DFT results

tetragonal CaCu₄Si₃ (space group #123)
functional: r2SCAN+D3(BJ)
DOS within ~0.4 eV of E_F: 0.345 states/eV per atom

PdCd3 (space group P63/mmc)
functional: r2SCAN meta-GGA
ρ_calc: 9.175 g/cm^3
average nearest-neighbour interatomic distance: 2.739 angstrom
a-axis lattice constant: 4.678 angstrom
c: 8.475 angstrom
Cd–neighbour distance averaged over the 3 closest atoms: 2.834 angstrom

tetragonal AuO(110) (space group #88), d_slab = 12.0 Å
functional: WC
remark: doubtful: it includes the strain energy of another functional's geometry
surface energy per unit area: 0.81 J/m²

orthorhombic Nb₂Ni₂GeSi(010) (space group #26), d_slab = 14.2 Å
functional: PET-OMat-S (machine-learned potential)
surface energy per unit area: 2.12 J/m²

rhombohedral MgSnF₆ (space group #148), Sb substitutional on Sn (Sb_Sn), 1 out of 4
functional: optB86b-vdW
remark: doubtful: differences from other cells or methods may come from unequal k-meshes, smearings or other settings
highest spin magnetic moment among all atomic sites: 0.333 Bohr magnetons

orthorhombic SnGe₂(110) (space group #74), 6.0-Å-thick slab passivated with hydrogen
functional: r2SCAN meta-GGA
ionization energy: 5.23 eV

orthorhombic Al₂AsSb(010) (space group #26), d_slab = 14.4 Å
functional: r2SCAN+D3(BJ)
computed minimum direct energy gap: 1.026 eV

La2Pd6In (space group P-3m1), (10-11) surface, 11.6 Å film
functional: HSE06 hybrid DFT
WF: 2.72 eV

trigonal HgAs₂(112̄0) (space group #164), d_slab = 9.2 Å
functional: optB88-vdW
electron affinity χ: 4.06 eV

Be4FeSi (space group F-43m), Re substituting for Fe, 12.5% Re
functional: HSE06 hybrid DFT
computed largest gap near E_F: 1.096 eV
computed gap between the highest occupied and lowest unoccupied levels: 0.000 eV

WPt₃Ni, (010) slab, with a thickness of about 14 Å, orientation given in the ordered crystal's own axes
functional: r2SCAN meta-GGA
DOS within ~0.2 eV of E_F: 0.843 states/eV per atom

orthorhombic CoNi₃Al₃(100) (space group #44), d_slab = 6.6 Å
functional: r2SCAN+rVV10
remark: doubtful
DOS within ~0.2 eV of E_F: 0.665 states/eV per atom

Hf₂In₅, (100) slab, thickness ~10 Å, Mg replacing the outermost In atoms
functional: r2SCAN meta-GGA
WF: 3.67 eV

σ-Ni₂P₂O₇, neutral P vacancy (V_P), 44-atom supercell
functional: sX-LDA
remark: not the ground state; doubtful
computed largest gap near E_F: 1.621 eV
computed gap between the highest occupied and lowest unoccupied levels: 0.190 eV
total spin magnetic moment of the cell: 17 Bohr magnetons
highest spin magnetic moment among all atomic sites: 1.852 Bohr magnetons

Na3BaCa2Sb2Bi (space group Amm2)
functional: r2SCAN meta-GGA
electron effective mass: 0.46 m_e

tetragonal Pt₃Al (space group #127), Bi substitutional on Pt (Bi_Pt) (site 3 of 3), 1 out of 24
functional: r2SCAN meta-GGA
DOS within ~0.4 eV of E_F: 0.409 states/eV per atom

RuNiSi (space group Pnma)
functional: MACE-MPA-0 (machine-learned potential)
bulk modulus B_0: 237 GPa

Ta₅Ga₃, (100) slab, film thickness ~10 Å
functional: HSE06 hybrid DFT
DOS within ~0.2 eV of E_F: 0.517 states/eV per atom

D019 WIr₃
functional: optB88-vdW
formation enthalpy: -0.36 eV atom⁻¹

rhombohedral TeSe₂ (space group #166), freestanding sheet, thickness of 3 layers
functional: rVV10
electron affinity χ: 5.54 eV

rhombohedral FeCo₃Ni₄ (space group #160)
functional: DFT (PBEsol)
a-axis lattice constant: 2.449 angstrom
c: 48.40 angstrom
ρ_calc: 9.262 g/cm^3
average nearest-neighbour interatomic distance: 2.445 angstrom
shortest nearest-neighbor distance: 2.441 angstrom

LaIrPdGa2 (space group P4/nmm), neutral Ga vacancy (5-fold site), 30-atom cell
functional: mBEEF
DOS within ~0.4 eV of E_F: 0.608 states/eV per atom

tetragonal CuIn₂AsSe₂ (space group #119), Br substitutional on Se (Br_Se), 1 out of 10
functional: DFT-LDA
remark: doubtful: it includes the strain energy of another functional's geometry
ΔE_sub: 0.32 eV

orthorhombic Sr₅Zn₆ (space group #65)
functional: MS1
DOS within ~0.4 eV of E_F: 0.805 states/eV per atom

Ga2O3 (space group Pbcn), (010) surface, 5.0 Å film
functional: HSEsol
ionization energy: 7.63 eV

Ag2CdSiS3Te (space group Cm), (010) surface, 7.9 Å film
functional: optB88-vdW
remark: doubtful: it includes the strain energy of another functional's geometry
surface energy per unit area: 0.48 J/m²

α-NiMoO₄, N substitutional on O (N_O) (site 3 of 5), N doping level: 6.25%
functional: mBEEF
total spin magnetic moment of the cell: 7 Bohr magnetons
highest spin magnetic moment among all atomic sites: 1.645 Bohr magnetons

tetragonal Fe₃Co₃Pt₂Ni₂ (space group #99)
functional: EAM (force field)
remark: doubtful: it relaxed to a cell whose proportions differ from the given one's by over 8%; without LO-TO splitting
ω_max(Γ): 290 1/cm

Y2BiTe (space group R-3m)
functional: OFR2
DOS within ~0.4 eV of E_F: 0.447 states/eV per atom

hexagonal HfScNbB₆ (space group #187)
functional: BLYP
atomic volume: 10.0 Å³/atom

rhombohedral Pt₃Cu₅ (space group #166), neutral Pt-on-Cu antisite (Pt_Cu) (site 1 of 3), 32-site supercell, μ_Cu at the Cu-rich limit
functional: DFT (PBEsol)
formation enthalpy: 0.33 eV

rhombohedral RuIrNi₂Al₄(112̄0) (space group #166), d_slab = 10.4 Å
functional: HISS
remark: doubtful
DOS within ~0.2 eV of E_F: 0.333 states/eV per atom